Calculated properties

cubic diamond (C), substitutional Na, charge -2, spin 1/2, about C3v symmetry, nucleus: Na with 12 C at 1.86 to 2.57 Å, part of the defect, 1.86 Å from the atom with the most spin by DFT-HSE06 (remark: the isotropic part lacks core polarization) => a_iso(²³Na) -11.4 MHz, anisotropic ²³Na hyperfine constant b (A∥ = a + 2b) 38.2 MHz